Task: estimate the r2SCAN+rVV10 result for an N atom (bonded to 2 C and Ta; one of 3 alike) of intact adsorbed Ta(NMe2)5 on pristine monoclinic HfO₂(1̄11) (θ = 0.76 nm⁻²) (remark: partly dissociated, with a bond stretched by over 18%).
Answer: shortest N-C bond distance 1.43 Å, longest N-C bond distance 1.46 Å, N-Ta bond distance 2.02 Å and Δz above the uppermost heavy atom of the adsorbate-free surface 2.3 Å

Task: estimate the r2SCAN+rVV10 result for an N atom (bonded to 2 C and Si, and to Mg of the surface; one of 2 alike) of intact adsorbed SiH2(NEt2)2 on bare MgO(100) (coverage 0.57 per nm²).
Answer: shortest N-C bond distance 1.47 Å, longest N-C bond distance 1.48 Å, N-Si bond distance 1.81 Å, d(N–Mg_surf) 2.43 Å and Δz above the uppermost heavy atom of the adsorbate-free surface 2.5 Å

Q: What does r2SCAN+rVV10 give for an N atom (in C6H18N3Ti; bonded to 2 C and Ti, and to Ir of the surface; one of 2 alike) of the adsorbed product of the step Ti(NMe2)4 → Ti(NMe2)3* + NMe2* on Ir(111) (clean surface) (θ = 0.98 nm⁻²) (remark: the product may have lower forms)?
A: The shortest N-C bond distance is 1.46 Å, the longest N-C bond distance is 1.47 Å, the N-Ti bond distance is 2.04 Å, the d(N–Ir_surf) is 2.17 Å and the Δz above the uppermost heavy atom of the adsorbate-free surface is 2.3 Å.

Q: What does r2SCAN+rVV10 give for an N atom (in a molecule with no bond to the surface; bonded to 2 C and Hf; accepting an H bond from O; one of 4 alike) of intact adsorbed Hf(NEtMe)4 on hydroxylated α-Al₂O₃(0001) (15.3 bridging OH/nm²) (θ = 0.73 nm⁻²)?
A: The shortest N-C bond distance is 1.46 Å, the longest N-C bond distance is 1.47 Å, the N-Hf bond distance is 2.07 Å, the accepted H-bond length (H···acceptor, O donor) is 2.24 Å and the Δz above the uppermost heavy atom of the adsorbate-free surface is 3.1 Å.